[PBEsol] Zr2PtGa3 (space group P63/mmc): N(E) within ~0.4 eV of EF = 0.757 states/eV per atom
[r²SCAN+rVV10] PtAg3 (space group No. 221), point defect Fe_Pt, 1 of 8 replaced (remark: doubtful: the run may have ended in a false, metastable or unconverged electronic or spin state): N(E) within ~0.4 eV of EF = 0.303 states/eV per atom, near-EF spin polarization = -17.81 %
[MS0] Ti5Ge3 (space group P63/mcm): N(E) within ~0.4 eV of EF = 0.632 states/eV per atom
[HSE06] SrPd2Ga (space group C2/m), Li substituting for Ga (site 2 of 2), 1 in 9: N(E) within ~0.4 eV of EF = 0.329 states/eV per atom
[HISS] ThSi2-type YSi2, point defect Sb_Si, 1 of 36 replaced: N(E) within ~0.4 eV of EF = 0.307 states/eV per atom
[HSE06] Zr5Rh2Pt (space group No. 69), point defect v_Rh[0], 32-site supercell: N(E) within ~0.4 eV of EF = 0.793 states/eV per atom
[vdW-DF3-opt2] HfTiC2 (space group No. 160): N(E) within ~0.4 eV of EF = 0.163 states/eV per atom
[r2SCAN] W6Fe7 (space group No. 166): N(E) within ~0.4 eV of EF = 0.844 states/eV per atom, near-EF spin polarization = -2.14 %, maximum atom-resolved spin moment = 2.686 μB
[r2SCAN] Nb3MnSe6 (space group No. 182): N(E) within ~0.4 eV of EF = 0.380 states/eV per atom, near-EF spin polarization = 40.40 %, maximum atom-resolved spin moment = 4.322 μB
[r2SCAN] Co2FeSi (space group No. 225), point defect Al_Co, 1 of 16 replaced: N(E) within ~0.4 eV of EF = 0.463 states/eV per atom, near-EF spin polarization = -40.01 %, cell spin magnetic moment = 46.43 μB, maximum atom-resolved spin moment = 3.115 μB
[PBEsol] TaNb7C4 (space group No. 8), intermediate pair configuration: N(E) within ~0.4 eV of EF = 0.459 states/eV per atom
[optPBE-vdW] LuNiIn (space group No. 189): N(E) within ~0.4 eV of EF = 0.657 states/eV per atom